{"formula": "an O vacancy in amorphous InGaZnO4 of low density (4.75 g/cm³)", "case": "168-atom sample no. 1", "xc": "HISS + transition-state theory with r²SCAN prefactors", "remark": "a learned potential made the glass; not checked against measurements", "log10 of the defect's diffusivity in cm²/s (at 100 °C, Fermi level at the conduction band minimum, with trapping at charge 0)": -38.3, "log10 of the defect's diffusivity in cm²/s (at 200 °C, Fermi level at the conduction band minimum, with trapping at charge 0)": -30.1, "log10 of the defect's diffusivity in cm²/s (at 300 °C, Fermi level at the conduction band minimum, with trapping at charge 0)": -24.7, "log10 of the defect's diffusivity in cm²/s (at 400 °C, Fermi level at the conduction band minimum, with trapping at charge 0)": -21.0}